Calculated properties

At the HSE level, Mgᵢ diffusion in monoclinic HfO₂ (2+ charge state) (remark: this method missed its lab check) shows a (1̄ 0 2) in-plane migration barrier of 2.71 eV.
At the HSE level, Clᵢ diffusion in 4H-SiC (1- charge state) shows an energy barrier for migration within the (0 0 1) plane of 1.27 eV.